{"compound": "In2GeTe4", "space_group": "C2/m", "method": "PBEsol", "calculated E_gap [eV]": 0.0}